1. Y₅Se₆ (C2/m): DFT (r2SCAN) K0 66 GPa
2. D019 WIr₃(101̄0) surface: r2SCAN+rVV10 vacuum work function 5.26 eV
3. Yb₃B₅O₁₂ (Pmna): DFT (r2SCAN) enthalpy of formation -3.00 eV per atom
4. Ba₂₄Sn₇RuO₄₀(221̄) surface (C2): DFT (r2SCAN) γ_surf 0.62 J m⁻²
5. CaRu₆P₄(0001) surface (P6̄m2): DFT (r2SCAN) (remark: on the CaRu3P side of (0001), with the saddle 0.34 eV below the gas) N₂ dissociation barrier starting from the gas-phase molecule at the r2SCAN level 0.00 eV
6. BiVO4 (Pbcn): hybrid DFT (HSE06) calculated energy gap 3.73 eV
7. YMoNF (Pnma), no spin: DFT (r2SCAN) enthalpy of formation -1.70 eV per atom
8. Y₇Sn₃C₂ (I4/mmm): r2SCAN+rVV10 enthalpy of formation -0.84 eV per atom
9. MgTaIr₂(100) surface (I4/mmm): DFT (r2SCAN) vacuum work function 4.68 eV
10. SrMg₄Pd (Pmma), hydrogen at an interstitial site: revTPSS change in total cell magnetisation on addition of one hydrogen atom 0.00 Bohr magnetons
11. Er₂CuGe₄O₁₂ (P1̄): hybrid DFT (HSE06) (remark: 4f levels left out) calculated lowest direct bandgap 4.60 eV, calculated band gap including spin-orbit coupling 4.29 eV
12. LaAl₁₂(310) surface (I4/mmm): DFT (r2SCAN) vacuum work function 4.06 eV